Q: What does DFT-r2SCAN give for Zr4CN3 (P4/mmm)?
A: The min ω_opt(Γ) is 149 1/cm and the highest Γ-point phonon frequency without LO–TO splitting is 550 1/cm.

Q: What does r²SCAN+rVV10 give for CsBi2ClF6 (P-3m1)?
A: The min ω_opt(Γ) is -44 1/cm and the highest Γ-point phonon frequency including LO–TO splitting is 500 1/cm.

Q: What does r²SCAN+rVV10 give for trigonal Cs₂Ge₂Br₃Cl₃ (P3m1)?
A: The min ω_opt(Γ) is 29 1/cm and the highest Γ-point phonon frequency including LO–TO splitting is 280 1/cm.

Q: What does r²SCAN+rVV10 give for tetragonal mercurous bromide (I4/mmm)?
A: The min ω_opt(Γ) is 37 1/cm, the highest Γ-point phonon frequency including LO–TO splitting is 209 1/cm and the mean infrared-active phonon frequency is 57 1/cm.

Q: What does r²SCAN+rVV10 give for monoclinic Bi₄O₇ (P2₁)?
A: The min ω_opt(Γ) is 43 1/cm, the highest Γ-point phonon frequency including LO–TO splitting is 647 1/cm and the mean infrared-active phonon frequency is 88 1/cm.

Task: estimate the r²SCAN+rVV10 result for monoclinic Hg₂Sb₃I (C2/c).
Answer: min ω_opt(Γ) 22 1/cm, highest Γ-point phonon frequency including LO–TO splitting 182 1/cm and mean infrared-active phonon frequency 48 1/cm

Task: estimate the DFT-PBEsol result for rhombohedral NiSi₄ (R3m).
Answer: min ω_opt(Γ) 31 1/cm, highest Γ-point phonon frequency without LO–TO splitting 500 1/cm and root mean square phonon frequency ω_rms 300 1/cm

Task: estimate the r²SCAN+rVV10 result for rhombohedral Pt₃K₄ (R3̄m).
Answer: min ω_opt(Γ) 24 1/cm and highest Γ-point phonon frequency including LO–TO splitting 207 1/cm